We ran PBEsol+DMFT at 600 K with a fixed double counting, paramagnetic on inverse perovskite Ti3InC and found that its gap in the paramagnetic DMFT spectral function is 0.0 eV, its m*/m_band (DMFT) is 1.26, its γ_DMFT per f.u. is 10.1 mJ/(mol K²), its maximum instantaneous local moment along a single axis (DMFT) is 1.61 Bohr magnetons and its largest long-lived local moment along one axis in paramagnetic DMFT is 0.17 Bohr magnetons.

When Al2SiTe in #122 is calculated with the relaxation of a second structure type (r2SCAN+rVV10), the DFT band gap in the α-NaFeO2-type structure is 0.00 eV.

We ran r²SCAN on a (1 0 0)-oriented Hf3GeO8 surface in #121 and found that its surface energy per unit area is 1.68 J m⁻².

When LuGaO3 in #185 is calculated with r2SCAN0, the formation energy from the elements is -3.05 eV per atom.